First-principles data

When BiInO2F2 [Pbcm] is calculated with r2SCAN+rVV10, the formation energy is -2.2 eV per atom.

We ran r2SCAN on NaGdGe28Se6S24 [P-1] and found that its formation energy is -0.3 eV per atom.

We ran r2SCAN+rVV10 on Nb2Mo3O14 [Imm2] and found that its formation energy is -2.4 eV per atom.

When TaCoNi2 [Cmcm] is calculated with r2SCAN, the formation energy is -0.3 eV per atom.

We ran r2SCAN on Nb2PtC [P6_3/mmc] and found that its formation energy is -0.6 eV per atom.

We ran r2SCAN+rVV10 on K24Mg3AlI32 [R3m] and found that its formation energy is -1.5 eV per atom.

We ran r2SCAN on Ba2InNb3O10 [Amm2] and found that its formation energy is -2.9 eV per atom.

When ZnMoN2 [P6_3mc] is calculated with r2SCAN, the formation energy is -0.4 eV per atom.

When KIrO2 [P63/mmc] is calculated with r2SCAN, the formation energy is -1.1 eV per atom.

When InSn2Te2I [Cmcm] is calculated with r2SCAN+rVV10, the formation energy is -0.3 eV per atom.

When Ba11Hf5S23 [P-1] is calculated with r2SCAN+rVV10, the formation energy is -2.1 eV per atom.

We ran r2SCAN on YbCu2 [Fd-3m] and found that its formation energy is -0.2 eV per atom.